Simulation summary

1. BaF2 (Fm-3m), CaF2-type, under pure shear stress on (001) along [100]: DFT (r2SCAN) (remark: past the first instability in r2SCAN) shortest F–F bond length at peak stress among bonds present in the unstrained crystal 2.79 angstrom, longest F–F bond length at peak stress (bonds as defined in the unstrained crystal) 3.60 angstrom, d_min(Ba–F) at peak stress (neighbor pairs of the unstrained lattice) 2.57 angstrom, longest Ba-F distance at maximum stress among pairs that are neighbours in the undeformed lattice 2.94 angstrom